Computed values

Formula; System; Functional; Remark; Result
the second intermediate in the aqueous cleavage of the Si-N bond of SiF3-N(SiH3)2 (a cluster model of silicon nitride) by F⁻; "6 further explicit waters, etchant at 1 mol/L, associative path; at this point: adduct"; B3LYP-D4/C-PCM; -; "internuclear distance of the scissile Si–N bond to the leaving group 1.814 Å; d(Si–O) of the new bond 1.911 Å; angle subtended at the central atom by the added group and the leaving group 90 deg"
α-cristobalite SiO₂(101) surface with 4.9 single silanol groups per nm²; "Zr atom (in a molecule with no bond to the surface; bonded to 4 N) of intact adsorbed Zr(NMe2)4, coverage = 0.61/nm2"; PBEsol ΔSCF on r2SCAN+rVV10 geometries; "not checked against measurements; at best metastable, as a reacted form is lower; less sure for a transition metal in a compound"; Zr 3d5/2 BE shift from Zr bonded to 4 N in gaseous Zr(NMe2)4 0.78 eV